La3Rh2Ag2Ge4 [Immm] by r2SCAN => unscreened plasma energy of free electrons 3.10 eV, least unscreened plasma energy over polarisations 2.93 eV, lowest plasmon 12.94 eV, sunlight absorbed by an opaque piece 50 %, daylight through a 10 nm film 31 %, width of hyperbolic range 0.00 eV
Ca2Os3B5 [C2] by r2SCAN (remark: metallic, and in good metals electrons carry most of the heat) => bulk over shear modulus 2.39, longitudinal sound speed 5.49 km/s, transverse sound speed 2.85 km/s, mean sound speed 3.19 km/s, Debye temperature 394 K, minimum lattice thermal conductivity 1.1 W/(m K)